First-principles data

Calculations on ZrAuCu4 (space group F-43m) with r2SCAN yield an electronic DOS in a window of about ±0.2 eV centered on the Fermi energy of 0.526 states/eV per atom, a direction-averaged Drude plasma frequency of 4.227 eV and a ρ_0λ averaged over transport directions of 11.08 10⁻¹⁶ Ω m².